Au1 Pd7 in #225 was studied in DFT (PBEsol), where its Poisson's ratio (Hill) equals 0.387, its longitudinal sound velocity vl (polycrystalline) equals 4.476 km s⁻¹, its isotropic aggregate VS equals 1.922 km s⁻¹ and its ΘD (elastic) equals 263.0 K.
Within r2SCAN meta-GGA, Bi1 Co1 O3 in #160 is found to have an enthalpy of formation of -1.17 eV atom⁻¹.
B2 Ga2 N5 Y1 in #160 was studied in TM, where its orientationally averaged effective hole mass (harmonic average) equals 0.586 m0.
Ge1 O4 W1 in #52 ((001)-plane biaxial strain: +1%) was studied in DFT (PBEsol), where its elastic strain energy equals 1.260 meV/atom and its ⟨σ∥⟩ (tension positive) equals 1.726 GPa.
As1 H1 In1 Na1 in #186 was studied in DFT-LDA, where its wavenumber of the lowest-lying optical phonon at the Brillouin zone centre (negative if imaginary) equals 43.64 cm-1.
Within MS0, Hf5 Mo1 Ru4 in #123 is found to have a density of states within about 0.2 eV of the Fermi energy of 0.434 states/eV per atom.
Within SOGGA, Ga1 Hg2 Na1 S4 in #121 is found to have a mean atomic volume of 23.8 Å^3/atom.
Within DFT (PBEsol), Ag3 S8 Sc3 V1 in #166 is found to have an enthalpy of formation of -1.11 eV atom⁻¹.